When tetragonal BaO6PaTaTi (P4/mmm) is calculated with r²SCAN, the magnetization M is 0.00 μB/atom. When monoclinic Cs2Sn4Zn (P2/c) is calculated with GGA-PBE, the magnetization M is 0.00 μB/atom. When Ru2AlSi (Fm-3m) is calculated with GGA-PBE, the magnetization M is 0.00 μB/atom. We ran r²SCAN on orthorhombic Nb3Pd (Cmmm) and found that its magnetization M is 0.00 μB/atom.